With rSCAN, we obtain for lithium aluminum hydride (P-43m, no. 215) (-0.75% (110) biaxial strain) a calculated band gap of 4.33 eV.

With PBE, we obtain for GaAlSb2 (P3m1, no. 156) a calculated band gap of 0.18 eV.

With AM05, we obtain for HfZrCrN3 (P3m1, no. 156) a calculated band gap of 0.00 eV.

Calculations on AlB2N3 (R-3c, no. 167) with rev-vdW-DF2 yield a calculated band gap of 2.88 eV.

With PBE, we obtain for Li2NiW2O8 (P-1, no. 2) a calculated band gap of 1.06 eV.

Calculations on GeSiC2 (P3m1, no. 156) with HSE06@PBE yield a calculated band gap of 2.61 eV.

With PBE0@PBE, we obtain for AlNbN2Br2 (Pm, no. 6) (+1% biaxial strain parallel to (100), zero out-of-plane strain) a calculated band gap of 3.14 eV.

Calculations on SnSi2 (I-4m2, no. 119) (-0.8% (110) biaxial strain) with HSE06 yield a calculated band gap of 0.81 eV.